DFT results

intermetallic CaAu2 (No. 74); RPBE + Boltzmann transport (remark: the same calculation in r2SCAN missed its lab check); phonon-limited resistivity at 373 K (along a): 15.0 μΩ cm; phonon-limited resistivity at 373 K (along b): 30.7 μΩ cm; phonon-limited resistivity at 373 K (along c): 18.5 μΩ cm; phonon-limited resistivity at 373 K (averaged over directions): 19.6 μΩ cm
MoCo2B4 (molybdenum cobalt boride) (No. 71); PBEsol + Boltzmann transport (remark: the same calculation in r2SCAN missed its lab check); phonon-limited resistivity at 373 K (along a): 13.7 μΩ cm; phonon-limited resistivity at 373 K (along b): 11.9 μΩ cm; phonon-limited resistivity at 373 K (along c): 19.1 μΩ cm; phonon-limited resistivity at 373 K (averaged over directions): 14.3 μΩ cm